Calculated properties

- clean Mo(110) vs. amorphous SiO₂ with 4.1 OH/nm², initial uptake of HfCl4 after the inhibitor ethanol (100 Pa; a full layer wherever it stays), under 10 Pa of precursor: transition-state theory on rev-vdW-DF2//r2SCAN+rVV10 (no better than guessing on published processes) (remark: this method missed its lab check on sticking probabilities; first steps on ideal surfaces, not a film's selectivity; one patch of a glass that a learned potential made; the slab has a lower form; this approach missed its lab check on selectivity; uptake on Mo(110) is rough) log10 of the relative uptake rate on Mo(110) versus SiO₂ at 150 °C -12.9, log10 of the relative uptake rate on Mo(110) versus SiO₂ at 250 °C -10.9, log10 of the relative uptake rate on Mo(110) versus SiO₂ at 350 °C -9.2